## CaTa4O11 in P6322, S substituting for O (site 3 of 3), 1 in 22
HSE06 hybrid DFT results
cell length a: 6.214 Å
unit cell dimension c: 12.42 Å
average distance from the dopant site to its 2 nearest neighbors: 2.446 Å
relative change in mean atomic volume: 2.014 %

## Cd3SSeTe in #186, O at the S position (O_S), 1 in 6
r2SCAN meta-GGA results
cell length a: 4.349 Å
unit cell dimension c: 21.26 Å
average distance from the dopant site to its 4 nearest neighbors: 2.289 Å
relative change in mean atomic volume: -2.255 %

## LaHI2 in #63
HSE06+D3 results
cell length a: 4.211 Å
unit cell dimension c: 15.89 Å
density: 5.358 g/cm³
nearest-neighbor distance averaged over all atoms: 2.843 Å
La–neighbour distance averaged over the 3 closest atoms: 2.431 Å

## Cd5S3Se2 in #8, As at the S position (As_S) (site 1 of 2), 1 in 9
r2SCAN meta-GGA results
cell length a: 7.342 Å
b-axis lattice constant: 21.27 Å
unit cell dimension c: 4.236 Å
average distance from the dopant site to its 4 nearest neighbors: 2.589 Å
relative change in mean atomic volume: 0.711 %